{"compound": "GeSb2S4", "system": "ultrathin sheet", "method": "rev-vdW-DF2", "E_f [eV/atom]": -0.29}